Computed values

Task: estimate the hybrid DFT (HSE06) result for Ca substituting for Nb in Nb3Au (space group Pm-3n) (1 in 24).
Answer: DOS near EF (about ±0.4 eV) 0.876 states/eV per atom